First-principles data

| crystal | theory | formation energy [eV/atom] |
|---|---|---|
| wurtzite-stannite Cu₂MgSiSe₄ | HSEsol | -0.70 |